Calculated properties

GeSb$_{2}$Se$_{2}$Te$_{2}$, two-dimensional structure, +2.25% uniaxial strain along the shortest lattice vector / HSE (remark: doubtful: the step to a band edge, which was taken from another method's bands, may not hold here) / theoretical E$_{g}$ (direct) 1.070 eV